Simulation summary

ωB97M-V/C-PCM//B3LYP-D4 predicts that the cleavage of the Si–O bond of Si(OH)3-OH by F⁻ in water (4 further explicit waters, etchant at 1 mol/L, associative path) (remark: this method missed its lab check; the change with temperature is unreliable) has a log10 of the Eyring rate per bond in s⁻¹ (80 °C, 1 mol/L of etchant) of 2.0.
PBE0-D3(BJ)/SMD//B3LYP-D4 gives the aqueous cleavage of the Sc-N bond of ScCl2(H2O)-NHSc(OH)2(H2O) (a cluster model of ScN) by H2O2 (keeping its O-O bond) (3 further explicit waters, etchant at 1 mol/L, a path on which the metal first binds the new group) (remark: this method missed its lab check; the change with temperature is unreliable; rough, as its top isn't a saddle; the metal has fewer neighbors than in many solids, so may react far more easily than its film; the metal may hold too few waters; ωB97M-V's barriers on metals are below measured ones; forms with a further bridge, which can be much lower, were left out) a log10 of the Eyring rate per bond in s⁻¹ (80 °C, 1 mol/L of etchant) of 4.7.
ωB97M-V/C-PCM//B3LYP-D4 gives the aqueous cleavage of the Si-O bond of Si(OSiH3)2(O⁻)-OSiH3 (a cluster model of SiO2 in an alkali) by water (3 further explicit waters, in pure water, associative path) (remark: this method missed its lab check; the change with temperature is unreliable) a log10 of the Eyring rate per bond in s⁻¹ (80 °C, in pure water) of 2.7 and a log10 of the Eyring rate per bond in s⁻¹ (160 °C, in pure water) of 4.3.
LC-ωPBE-D3(BJ)/SMD//B3LYP-D4 gives the aqueous cleavage of the Si-C bond of Si(OH)2F-CH2SiH3 (a cluster model of SiC or SiCO) by OH⁻ with N(CH3)4⁺ (3 further explicit waters, etchant at 1 mol/L, its parts already together, associative path) (remark: this method missed its lab check; the change with temperature is unreliable) a log10 of the Eyring rate per bond in s⁻¹ (80 °C, 1 mol/L of preassociated etchant) of -6.2.